Computed values

According to r2SCAN meta-GGA, the (001) In₂Mo₅O₁₀ surface (P-1, triclinic) (remark: on (001), next to In and O) has a r2SCAN H₂(g) dissociative chemisorption barrier of 1.63 eV, an energy barrier for H₂ dissociation from the molecularly adsorbed state (r²SCAN) of 1.71 eV and an ETS for H₂ dissociation in r2SCAN of 1.63 eV.